Simulation summary

amorphous SiO2 with 4.1 F per nm², etch step (*O)2SiF2 + HF(g) + H2O(g) → (*O)SiF3 + *OH + H2O(g) (HF breaking the Si-O back bond, with H2O as the proton's relay), at the Si that starts bonded to F at 1.56, F at 1.58, O at 1.60 and O at 1.61 Å, whose 1.61 Å bond breaks, 1.45 nm² cell by r²SCAN+rVV10 (remark: this method missed its lab check on barriers; one patch of a glass that a learned potential made; one site of one small amorphous model; the surface is metastable, as it has a lower form) -> E_a (from the adsorbed state) 0.40 eV, transition-state energy relative to the separated reactants -0.75 eV, E(TS) − E(adsorbed products) 0.28 eV, maximum energy increase from any state to any later state along the reaction path, counting desorption 0.76 eV
a-InGaZnO4 cooled at a rate of 270 × 10¹² K/s, Zn atom (bonded to 4 O; 4.00 Å from the defect) at an O vacancy holding one H (charge -1; as H on metal; the missing O was bonded to 1 In, 1 Ga and 2 Zn; nearest metals Ga at 1.9 Å, Zn at 2.4 Å, Zn at 2.5 Å, In at 2.9 Å and Ga at 3.4 Å) by r2SCAN (remark: such values missed their lab check; a learned potential made the glass; it may ionize in a larger cell; metals trap two of the electrons, and in HSE06 such forms are almost never as stable as charge +1) -> ⁶⁷Zn NMR quadrupolar coupling parameter C_Q -27.6 MHz, electric field gradient asymmetry parameter 0.41
Si(100)-(2×1), with one Cl on each dimer atom, etch step (*Si)SiCl3 + *Si-Cl → *Si-*Si + SiCl4(g), where the two that stay were already bonded before the step (SiCl4 leaving, with a neighbour's Cl; once the site has reacted with 2 HCl), 1.18 nm² cell by transition-state theory on HSE06-D3(BJ)//r²SCAN+rVV10 with a CCSD(T) cluster correction (remark: r2SCAN+rVV10 missed its lab check on barriers; includes the strain of a crowded layer) -> decimal logarithm of the rate constant for surmounting the barrier (s⁻¹) at T = 25 °C -14.7, decimal logarithm of the rate constant for surmounting the barrier (s⁻¹) at T = 250 °C -2.5, decimal logarithm of the rate constant for surmounting the barrier (s⁻¹) at T = 600 °C 3.9
gas-phase reaction SiF3(O2CH) → SiHF3 + CO2 by ωB97M(2)//PBE0-D3(BJ) (remark: not checked against measurements) -> heat of reaction at 298 K (ΔH, negative if exothermic) 57.6 kJ/mol